First-principles data

Calculations on the (110) facet of fcc thorium (thickness t = 10.5 Å) with WC (remark: doubtful: it includes the strain energy of another functional's geometry) yield an E_surf of 1.45 J/m2.
Calculations on C substituting for N (next to 2 In and 4 Sc) in ScInN2 in No. 12 (1-in-16 replacement) with PBEsol (remark: doubtful: the moment doesn't fit the electron count, so bands are partly filled on this k-mesh) yield a net spin magnetisation per cell of 0.652 μ_B and a maximum spin magnetic moment on a single atom of 0.194 μ_B.
With MACE-MPA-0+D3(BJ) (machine-learned potential), we obtain for a neutral vacant P site (next to 3 Al and 1 In) in InAl2P3 in No. 156 (-2.4% equibiaxial strain in (0001) ∥ cubic {111}, supercell size: 24 atoms, pure elemental reservoirs) an E_form of 2.63 eV.
Calculations on the (11-20) facet of CoNiAl in No. 156 (thickness t = 5.2 Å) with EAM (force field) yield an E_surf of 2.76 J/m2.
With LDA, we obtain for an ultrathin sheet of PbBrI in No. 156 (1-layer-thick film) (remark: doubtful) a CBM depth below vacuum of 4.05 eV.
Calculations on As substituting for S (next to 1 Sn and 2 Zr) in ZrSnS4 in No. 10 (1-in-16 replacement) with rev-vdW-DF2 (remark: doubtful: the result may have an error that comes from the set-up or the analysis) yield a mean distance between the dopant and its 3 nearest neighbours of 2.875 Å.
Calculations on the (0001) facet of yttria (Y2O3) in No. 167 (thickness t = 7.5 Å) with HSE06@PBE yield a CBM depth below vacuum of 1.13 eV. Experiment gives Y2O3 (Ia-3) an electron affinity of 1.84 eV.
With PBEsol, we obtain for a neutral vacant Ba site in Ba2ZrTiO6 in No. 225 (supercell size: 40 atoms) (remark: doubtful) a net spin magnetisation per cell of 0.423 μ_B and a maximum spin magnetic moment on a single atom of 0.019 μ_B.
Calculations on the (001) facet of GeSiO4 in No. 4 (thickness t = 7.0 Å) with SevenNet-l3i5 (machine-learned potential) yield an E_surf of 1.43 J/m2.
With r²SCAN, we obtain for the (100) facet of GePb2 in No. 119 (thickness t = 4.7 Å) a WF of 3.96 eV.
With MACE-MPA-0 (machine-learned potential), we obtain for the (010) facet of Ta3As2P in No. 44 (thickness t = 15.2 Å) an E_surf of 2.29 J/m2.
Calculations on an ultrathin sheet of W2MoS6 in No. 8 (2L) with rev-vdW-DF2 (remark: doubtful) yield a CBM depth below vacuum of 4.14 eV.
With rVV10, we obtain for an ultrathin sheet of boron arsenide (BAs) in No. 42 (1-layer-thick film) an ionization energy of 4.97 eV.
Calculations on Ni6AlBi in No. 123 with PBE (remark: doubtful) yield an electronic DOS in a window of about ±0.4 eV centered on the Fermi energy of 0.671 states/eV per atom.
Calculations on alpha-LiAlO2 in R-3m with TPSS yield a computed band gap Eg of 6.24 eV.
Calculations on the (001) facet of CoCrSi2 in No. 4 (thickness t = 13.6 Å) with PBEsol yield an average distance from each atom to its closest neighbor of 2.299 Å, a distance between the top and bottom atomic planes of the slab of 12.38 Å and a shortest interatomic distance of 2.238 Å.
Calculations on a neutral Au vacancy in Hf2Au in I4/mmm (under -0.75% of biaxial strain in the (001) plane, 27-atom cell) with PBEsol yield an average outward relaxation of the first-neighbor shell around the defect of -0.014 Å and a largest displacement magnitude among host-lattice atoms of 0.046 Å.
Calculations on a neutral H interstitial defect in C15 HfZn2 (supercell size: 24 atoms) with PBE (remark: doubtful: the average over energy may be far from the value at the Fermi level itself, and can even change the other way) yield an electronic DOS in a window of about ±0.4 eV centered on the Fermi energy of 0.814 states/eV per atom.
With HSE06, we obtain for an ultrathin sheet of HfPt3Se4Te4 in No. 156 (1-layer-thick film) (remark: doubtful) a CBM depth below vacuum of 4.80 eV.
Calculations on Nb3WO8 in No. 12 with r²SCAN yield a cell length a of 9.915 Å, a b of 5.662 Å, a c lattice constant of 4.951 Å, a crystal density of 7.055 g/cm³, an average distance from each atom to its closest neighbor of 1.996 Å and an angle between the a and c axes of the conventional cell of 90.20 degrees.
Calculations on a neutral vacant Zr site (next to 3 C and 3 N) in HfZr2CN2 in No. 156 (24-atom cell, chemical potentials of the pure elements) with PET-MAD-S 1.6 (machine-learned potential) yield an E_form of 5.09 eV.
Calculations on neutral Fe on the Os site in OsFeNi6 in No. 12 (supercell size: 32 atoms) with PBE yield an average outward relaxation of the first-neighbor shell around the defect of -0.002 Å and a largest displacement magnitude among host-lattice atoms of 0.018 Å.
With r2SCAN+SOC, we obtain for a neutral Na vacancy in NaTh3 in Pm-3m (32-atom cell, Na-rich) (remark: doubtful: it includes the strain energy of another functional's geometry) an E_form of 0.92 eV.
With r²SCAN, we obtain for Fe3CoPdNi in No. 8 a computed band gap Eg of 0.00 eV.